Simulation summary

compound & symmetry & method & volume [Å³ per atom] \\
\hline
CaRu2GeAs & I4mm & PET-MAD-S 1.6 (machine-learned potential) & 18.0 \\